First-principles data

We ran r2SCAN on AlGa$_2$N$_3$ (space group Cmc2$_1$) and found that its density is 5.22 g/cm³, its energy relative to competing phases is 1 meV atom⁻¹ and its cohesion energy is 4.92 eV atom⁻¹.
When TiNI (space group Pca2$_1$) is calculated with r2SCAN+rVV10, the density is 4.08 g/cm³, the energy relative to competing phases is 118 meV atom⁻¹ and the cohesion energy is 4.99 eV atom⁻¹.
When Li$_6$GeCN$_2$ (space group Imm2) is calculated with r2SCAN+rVV10, the density is 2.83 g/cm³, the energy relative to competing phases is 316 meV atom⁻¹ and the cohesion energy is 3.35 eV atom⁻¹.
We ran r2SCAN+U on Ni$_4$Mg$_3$O$_8$ (space group R$\bar{3}$m) and found that its density is 5.03 g/cm³ and its energy relative to competing phases is 2 meV atom⁻¹.
We ran r2SCAN on Hf$_4$B$_2$O (space group P$\bar{3}$m1) and found that its density is 12.70 g/cm³, its cohesion energy is 6.96 eV atom⁻¹ and its electronic DOS g(E$_F$) is 0.424 per eV per atom.
When Cr$_2$F$_5$ (space group C2/c) is calculated with r2SCAN+U, the density is 3.70 g/cm³ and the energy relative to competing phases is 10 meV atom⁻¹.
We ran r2SCAN+rVV10 on pyrite-type NiS2 (space group Pa-3) and found that its density is 4.48 g/cm³, its energy relative to competing phases is -62 meV atom⁻¹ and its cohesion energy is 4.15 eV atom⁻¹. Measurements on it find a density of 4.45 g/cm³ (pycnometry).
When LuOCl (space group R-3m) is calculated with r2SCAN+rVV10, the density is 6.86 g/cm³, the energy relative to competing phases is -110 meV atom⁻¹ and the cohesion energy is 6.33 eV atom⁻¹.